DFT results

rev-vdW-DF2 run on pristine (110) surface of rutile SnO₂, ordered monolayer of the carboxylic acid C13H10O2 (R-COOH → RCOO* + H*, R = biphenyl-4-yl, H* on a surface anion), 4.66 molecules per nm², 2 per cell (remark: this kind of calculation missed its lab check; sensitive to the slab's thickness; such changes were mostly too negative; not every molecule is bonded to the surface; protons moved, so the layer isn't quite the equation's product) finished: surface-dipole contribution to the work function change on coating (vacuum-level step, no band bending) = -2.82 eV
optB88-vdW on rev-vdW-DF2 geometries run on bare Rh(111), ordered monolayer of the phosphonic acid C11H23O3P (R-PO(OH)2 → RPO3H* + ½ H2, R = undec-10-enyl), 3.22 molecules per nm², 1 per cell (remark: this kind of calculation missed its lab check; such changes were mostly too negative; noisy by about 0.05 eV) finished: work function shift ΔΦ on coating = -1.10 eV
optB88-vdW on rev-vdW-DF2 geometries run on bare tetragonal SrTiO3(001), SrO-ended, ordered monolayer of the thiol C12H26S (R-SH → RS* + H*, R = dodecyl, H* on a surface anion), 4.95 molecules per nm², 3 per cell (remark: this kind of calculation missed its lab check; such changes were mostly too negative; protons moved, so the layer isn't quite the equation's product) finished: surface-dipole contribution to the work function change on coating (vacuum-level step, no band bending) = 1.96 eV